{"formula": "a single Al adatom at a close-packed step of Nb(110)", "xc": "DFT-PBEsol", "nearest-neighbor Nb distance at the step foot [Å]": 2.64, "atoms-in-molecules (Bader) charge at the step foot [e]": -0.02, "Hirshfeld local magnetic moment magnitude at the bottom of the step [Bohr magnetons]": 0.00}
{"formula": "CuInP2S6-type monolayer of CuScP2Se6", "case": "in a form with the mobile ion in the middle plane, moved towards the other metal, on the polar form's lattice", "xc": "r²SCAN+rVV10", "remark": "not checked against measurements", "E_rel (reference: polar phase) [meV per 10-atom cell]": -36.34}
{"formula": "wurtzite-structure Zn0.67Mg0.33O with 4.17% cation-site occupancy by indium and 2.08% charge-compensating metal-site vacancies", "case": "relaxed lattice parameters and positions (zero stress), one Zn29Mg16In2O48 SQS, no configurational averaging", "xc": "r²SCAN+rVV10", "crystallographic density [g cm⁻³]": 4.811, "effective polar phonon frequency normal to the c axis [cm⁻¹]": 436, "effective polar phonon frequency along the c axis [cm⁻¹]": 360}
{"formula": "hydrolysis of the Ge-H bond of GeH2(GeH3)-H (a cluster model of germanium) by water assisted by NH3 in aqueous solution", "case": "extra explicit H2O: 3, etchant: 1 mol/L, pathway: direct, no adduct", "xc": "r²SCAN-D4/SMD//B3LYP-D4", "remark": "this method missed its lab check", "G(reactant complex) − G(separated reactants) at 25 °C [kJ/mol]": 28.7, "Gibbs free energy of activation for Ge–O bond formation, Ge–H bond cleavage and H transfer at 25 °C relative to the separated reactants [kJ/mol]": 131.1, "relative free energy of the product complex (PC) at 25 °C, with the sum of the isolated reactants set to zero [kJ/mol]": 26.7}